First-principles data

- Cl at the symmetric Σ5 (210)[001] tilt GB in W (bcc), 1.11 solute atoms per nm²: r2SCAN (remark: this method missed its lab check) segregation energy at the most stable site, relative to the most stable site in bulk W (negative = bound) -3.38 eV